DFT results

| Compound | Symmetry | System | Theory | Remark | Result |
|---|---|---|---|---|---|
| Ba$_{4}$Nb$_{2}$O$_{9}$ | #176 | - | HSE06 | - | ε$_{∞}$ 3.57; refraction index 1.89; optical birefringence 0.111; R (below E$_{g}$) 0.095; α$_{el}$ 29.3 Å³ per formula unit |
| C$_{16}$H$_{8}$Cl$_{2}$Cu$_{2}$N$_{4}$O$_{2}$ | #2 | negative charge carriers (e⁻) | HSE06+SOC | The electrons are so heavy that they may hop rather than move in bands, which the calculation assumes | Seebeck coefficient at 900 K and a carrier concentration of 1e+18 cm⁻³ 329 μV/K; Seebeck coefficient at 900 K and a carrier concentration of 1e+19 cm⁻³ 100 μV/K; Seebeck coefficient at 900 K and a carrier concentration of 1e+20 cm⁻³ -300 μV/K; Seebeck coefficient at 900 K and a carrier concentration of 1e+21 cm⁻³ -114 μV/K |
| Ni$_{5}$O$_{6}$ | #12 | temp. 300 K | r2SCAN+U | - | κ$_{L}$,a 12 W/(m·K); lattice thermal conductivity along [010] 12 W/(m·K); LTC along the c-axis 12 W/(m·K) |
| Ruddlesden–Popper NaPrTiO$_{4}$ | - | - | r²SCAN | 4f levels left out | calculated smallest direct band-gap energy E$_{g}$,dir 3.15 eV |